Simulation summary

1. tantalum diselenide (TaSe₂) [No. 194], -0.75% biaxial strain parallel to (0001): LDA theoretical band-gap energy 0.00 eV [observed: unstrained TaSe2 (2H, P63/mmc): band gap = 0 eV (a metal, no gap)]
2. Al₃As₂Sb [No. 156]: MACE-MPA-0 (machine-learned potential) single-crystal elastic constant C44 26.17 GPa, ν (Hill average) 0.310, Vickers hardness (empirical model) 4.420 GPa, longitudinal sound speed in the polycrystalline material 5.241 km/s, polycrystalline transverse sound velocity 2.752 km/s, Θ_D (elastic) 312.3 K
3. NiCoGeS₄ [No. 8]: PBEsol E_f -0.40 eV/atom
4. titanium orthosilicate (TiSiO₄) [No. 216]: PW91 E_f -2.90 eV/atom
5. magnesium aluminum niobium sulfide Mg₂AlNbS₆ [No. 146]: PET-OMat-S (machine-learned potential) lowest q = 0 optical phonon frequency ν_opt (minus sign if imaginary) 101.9 cm⁻¹
6. Ba3ZrTi2O9 [Amm2]: PBEsol cell volume per atom 13.2 Å³/atom
7. germanium monosulfide (GeS), sheet: PBEsol (remark: doubtful) unit-cell edge length b 4.015 angstrom
8. Sb2S3 [R-3m]: LDA (remark: without LO-TO splitting) ω_max(Γ) 290 cm⁻¹
9. Ni₃NaGeSi [No. 44]: PBE largest single-site spin moment (m_max) 0.000 μ_B
10. GeBiSb₃Te₇ [No. 156]: r2SCAN (remark: doubtful: it includes the strain energy of another functional's geometry) E_f -0.13 eV/atom
11. aluminum antimonide (AlSb), sheet: PBEsol average DOS within approximately ±0.2 eV of the Fermi level 0.506 states/eV per atom
12. CuMgPCl [No. 25], P = 1.5 GPa: PET-OMAD-S (machine-learned potential) cell volume per atom 20.2 Å³/atom